Formula & Space group & Case & Method & Remark & Result \\
\hline
single Nb atom on freestanding pristine monolayer 1T-PtSe$_{2}$ & - & adsorbed state, relaxed & r2SCAN+rVV10 & this method missed its lab check & distance from the sheet's mid-plane 0.47 Å \\
otherwise H-terminated Si(110) & - & reaction SiH2Cl2(g) → SiH2Cl* + Cl* (dissociative adsorption) at two bonded surface atoms (bare Si and bare Si), 1.25 nm² slab cell & HSE06-D3(BJ)//r2SCAN+rVV10 with a ωB97M-V cluster correction & not checked against measurements & pre-reaction adsorption energy, negative when bound -0.50 eV; reaction energy relative to the separated reactants -2.36 eV \\
bare Mo(110) surface & - & reaction [C4H9O3P]H* + Ru(EtCp)2 → [C4H9O3P]Ru(EtCp)* + EtCpH (Ru(EtCp)2 = bis(ethylcyclopentadienyl)ruthenium) at a full inhibitor layer of butylphosphonic acid (bound by BuPO3H2 → PC4H10O3* + ½ H2; 5.9 per nm²), less one molecule per cell,, lateral cell area: 1.54 nm² & r2SCAN+rVV10 & not checked against measurements; from a constrained structure, not a true saddle; the reference layer relaxed to a lower form & transition-state energy relative to the separated reactants 6.37 eV; activation energy from the adsorbed state 7.03 eV \\
OH-terminated 4H-SiC(0001) (one OH per surface Si atom) & - & reaction O-H* + SiMe3(NMe2) → O-SiMe3* + HNMe2 (SiMe3(NMe2) = (dimethylamino)trimethylsilane), lateral cell area: 0.98 nm² & ωB97M-V//r2SCAN+rVV10 & r2SCAN+rVV10 missed its lab check on barriers; a higher saddle may lie on the way; on the hexagonally stacked one of this polytype's two terraces & activation energy from the adsorbed state 1.61 eV; transition-state energy relative to the separated reactants 0.92 eV \\
gas-phase reaction ZnMe(O2CH) → ZnMe + O2CH & - & - & a collision-limit estimate on ωB97M(2)//PBE0-D3(BJ) & not checked against measurements & upper limit of log10 k∞ (k∞ in s⁻¹) at 200 °C -31.9; upper limit of log10 k∞ (k∞ in s⁻¹) at 300 °C -23.1; upper limit of log10 k∞ (k∞ in s⁻¹) at 400 °C -17.0 \\
gas-phase dissociation GaMe(NCO)⁻ → Ga(NCO)⁻ + CH3 & - & - & ωB97M-V//ωB97X-D3(BJ) & not checked against measurements & energy change on dissociation at 0 K 2.56 eV \\
gaseous Ti(NMe2)⁻ & - & anion of: (dimethylamido)titanium & ωB97M-V//ωB97X-D3(BJ) & - & ground-state multiplicity 3 \\
H diffusion along the Σ3 (112)[1-10] symmetric tilt grain boundary in fcc Rh & - & - & RPBE & the same calculation in r2SCAN missed its lab check & substitutional H energy relative to the most stable H site there 1.26 eV; interstitial H energy relative to the most stable H site there 0.00 eV \\
non-crystalline In-Ga oxide of metal composition In:Ga = 2:1 & - & hydroxyl's H at interstitial H (charge -1; with two electrons trapped on metals) & HSE06 on r2SCAN geometries & such values missed their lab check, which had only other elements; a learned potential made the glass; some sites may ionize in a larger cell; some sites aren't minima in HSE06; some sites include a lasting rearrangement of the glass; most sites are probably less stable than at charge +1 & average absolute value of C_Q(²H) across 8 sites 0.217 MHz; ²H quadrupole coupling e²qQ/h (C_Q), smallest magnitude among 8 sites 0.157 MHz; largest absolute ²H quadrupole coupling constant C_Q among 8 sites 0.299 MHz; 1σ variation over 8 sites in the unsigned ²H NMR quadrupolar coupling C_Q 0.056 MHz \\
wurtzite ZnO & P63mc & F on O's site next to N on O's site, charge +1, spin 1/2, about Cs symmetry, nucleus: F with 4 Zn at 2.15 to 2.24 Å, part of the defect, 3.21 Å from the atom with the most spin & HSE06 & in a test radical the isotropic part was over 25% off the all-electron value & ¹⁹F isotropic hyperfine interaction A$_{iso}$ -12.7 MHz; axial component b of the fluorine-19 hyperfine interaction (A∥ = a$_{iso}$ + 2b) 0.43 MHz \\
rutile tin dioxide & P4$_{2}$/mnm & $\mathrm{Al_{Sn}}$, q = -1, defect density 1×10²⁰ cm⁻³, without phonon-carrier scattering, orientational average & HSE06 (partly with r2SCAN force constants) + T-matrix and Boltzmann transport & the same calculation in r2SCAN missed its lab check on dopants that give free carriers & LTC at 300 K with the defect modelled solely by its mass difference ΔM 41.4 W m-1 K-1 \\
hafnium nitride (HfN) & Fm$\bar{3}$m & random substitution of nitrogen by sulfur, concentration 6% on the nitrogen sublattice, 2.9 per 100 sites overall, frozen ions, orientationally averaged & PBEsol + Kubo-Greenwood & not checked against measurements & ρ$_{0}$ 8.8 μΩ-cm; concentration-normalised residual resistivity of the defects 3.1 μΩ cm per % of sites \\
interstitially incorporated H close to where the HfO$_{2}$/SiO$_{2}$ stack meets a strained Si$_{0.75}$Ge$_{0.25}$(001) layer pseudomorphic to Si & - & interface 4: Si$_{0.75}$Ge$_{0.25}$(001)/SiO$_{2}$, lower Si$_{0.75}$Ge$_{0.25}$ face, 0.4 Å into Si$_{0.75}$Ge$_{0.25}$, coordination: 2 Si (q = +1), 1 Si (q = -1) & HSE06 & one site in one model; a metastable level; this method missed its lab check & thermodynamic charge transition level ε(+1/0) referenced to the Si$_{0.75}$Ge$_{0.25}$ valence band maximum 0.72 eV; depth of the (+1/0) level below the Si$_{0.75}$Ge$_{0.25}$ conduction band minimum 0.19 eV; ε(+1/0) − E$_{VBM}$, a-HfO$_{2}$ 4.22 eV; CTL (+1/0) depth below the a-HfO$_{2}$ CBM 1.33 eV; ε(+1/0) − E$_{VBM}$, a-SiO$_{2}$ 4.79 eV; CTL (+1/0) depth below the a-SiO$_{2}$ CBM 2.68 eV \\
reaction TiCp(NH)* + H* → Ti(NH)* + CpH* on N/Ti-terminated TiN(100) & - & - & harmonic transition-state theory on rev-vdW-DF2 & this method missed its lab check on barriers; only an estimate, as no saddle converged & lg(k$_{f}$/s⁻¹) at 200 °C, site-normalised, unit coverages -11.2; lg(k$_{f}$/s⁻¹) at 300 °C, site-normalised, unit coverages -6.8; lg(k$_{f}$/s⁻¹) at 400 °C, site-normalised, unit coverages -3.7; 300 °C reverse rate constant per site at unit coverages, log10(k/s⁻¹) 11.8 \\
formation of CH$_{3}$CH(CH$_{3}$)O* and H* from CH$_{3}$CH(CH$_{3}$)OH* on the Ru(0001) slab with EtCp preadsorbed at a surface density of 1.9 nm⁻² & - & simulation cell of 1.59 nm² in the surface plane & harmonic transition-state theory on RPBE//rev-vdW-DF2 & any barrier to entering the layer is left out; may be too fast, as any rise to the separated fragments isn't counted & log10 of the reactive sticking probability at 300 °C, assuming no blocking by the layer -11.0 \\
loss of one Cl atom from adsorbed SiCl$_{3}$I to the Co/Si-terminated CoSi(100) surface, leaving SiCl$_{2}$I* and Cl* & - & - & rev-vdW-DF2 & not checked against measurements & Δ$_{r}$E for separately adsorbed species -1.41 eV \\
AlN(0001), with NH2 on three in four of the top Al atoms and NH3 on the rest & - & band of the antisymmetric N-H stretch of weakly hydrogen-bonded NH2 bonded to Al (6 modes per cell), 1.0 nm² cell & r2SCAN+rVV10 & the slab has an unscreened polarization field & avg. bond length (stretching bonds) 1.011 Å; k$_{∥}$ (Cartesian, interatomic, along the bond) 41.4 eV/Å²; H···N hydrogen bond distance 2.35 Å \\
first transition state in the aqueous cleavage of the Si-O bond of Si(CH3)(OH)2-OSiH3 (a cluster model of a low-k organosilicate) by H2SO4 & - & 3 further explicit waters, etchant at 1 mol/L, its parts already together, associative path; at this point: Si-O forms and H transfer & B3LYP-D4/C-PCM & - & length of the Si–O bond to the leaving group 1.654 Å; imaginary frequency (absolute value) 79 cm-1; silicon–oxygen separation along the forming bond 2.132 Å; angle between the forming bond and the leaving-group bond 86 degrees \\
the gas-phase dissociation HfF4(NMe3) → HfF3(NMe3) + F & - & - & PBE0-D3(BJ)//ωB97X-D3(BJ) & not checked against measurements & BDE(0 K) 6.86 eV \\
first transition state in the aqueous cleavage of the Si-Si bond of SiH2(OH)-SiF3 (a cluster model of silicon) by OH⁻ & - & 3 further explicit waters, etchant at 1 mol/L, associative path; at this point: Si-O forms and 2 H transfers & B3LYP-D4/C-PCM & - & interatomic distance r(Si-Si) for the bond to the departing group 2.403 Å; imaginary frequency (absolute value) 114 cm-1; silicon–oxygen separation along the forming bond 2.176 Å; angle between the forming bond and the leaving-group bond 178 degrees \\
non-crystalline In-Zn oxide of metal composition In:Zn = 1:2 & - & O atom (of a hydroxyl; neighbours Zn at 1.98 Å (which has 4 O), Zn at 2.12 Å (4 O), In at 2.57 Å (6 O); H at 0.973 Å; 0.97 Å from the defect) at interstitial H (charge -1; as a hydroxyl; nearest metals Zn at 2.5 Å, Zn at 2.5 Å, Zn at 2.7 Å, In at 2.9 Å and Zn at 3.1 Å) & r2SCAN & such values missed their lab check; a learned potential made the glass; it may ionize in a larger cell; metals trap two of the electrons, and in HSE06 such forms are almost never as stable as charge +1; includes a lasting rearrangement of the glass & ¹⁷O quadrupole coupling constant (C_Q) -6.12 MHz; asymmetry parameter of the nuclear quadrupole interaction 0.54 \\
5-atom Rh cluster on θ-TaN(0001) with a full layer of NH in the sites of the next N & - & not reacted with the substrate & PBEsol & the same calculation in r2SCAN+rVV10 missed its lab check; a lower flat form between the capping groups may have been missed; an idealized termination & energy of the heaped or upright form less the flat-lying form -2.87 eV \\
pristine MgO(100) & - & surface Mg atom (bonded to 5 O; 2.2 Å below the adsorbate-free surface's top heavy atom) beside the adsorbed product of the step SiMe3(NMe2) → SiMe3* + NMe2*, adsorbed at an areal density of 0.71/nm² & r2SCAN on r2SCAN+rVV10 geometries & the product may have lower forms & atoms-in-molecules (AIM) charge on Mg in the ground state 1.66 e; Bader charge on core-ionised Mg, counting the hole's positive charge 2.26 e \\
amorphous HfO$_{2}$ film with TiN(001) top and bottom electrodes and 5.2 × 10¹⁴ cm⁻² of extra oxygen & - & O atom (bonded to 1 H at 0.97 Å, 1 Ti at 2.00 Å and 1 Hf at 2.39 Å; bonded to the added H; 2.1 Å into the amorphous HfO2 from the electrode's outer plane) at interstitial H (2.4 Å into the amorphous HfO2 from the electrode's outer plane) in a stack & r2SCAN ΔSCF & atoms' shifts narrowly missed their lab check; one small model of the interface; the stack has a lower, rebuilt form; the oxide's binding energies are probably too high & XPS binding energy of O 1s with respect to the Fermi level, calibrated to a single experimental line 531.16 eV \\